When La2NiSiSe6 (P4/mmm) (at 5 GPa) is calculated with r2SCAN, the density of states within about 0.2 eV of the Fermi energy is 0.367 states/eV per atom.
When L12 Ni3Fe is calculated with PBE, the K0 is 194 GPa.
We ran PBEsol on rhombohedral NbVSiN (R3m, No. 160) and found that its volume per atom is 12.4 Å³ per atom.
We ran PBE+U on rhombohedral BiMn3Ag2O8 (R-3m, No. 166) and found that its volume per atom is 12.9 Å³ per atom.